Calculated properties

## uncharged aqueous species [Ti(C4H6NO4)(OH)3(H2O)], octahedral, singlet, ligand bound by 1 amine N and 1 carboxyl O, protonated at carboxyl O; ligand, in any protonation state: L-aspartate
B3LYP-D4/C-PCM with 12 explicit outer waters results
average Ti–O(carboxyl) bond length: 2.053 Å
average distance from titanium to the coordinated amino nitrogen: 2.242 Å
average Ti–OH bond length: 1.844 Å
average Ti–Ow bond distance: 2.290 Å
number of hydrogen bonds donated to outer-sphere water molecules: 5
number of hydrogen bonds accepted from outer-sphere water molecules: 7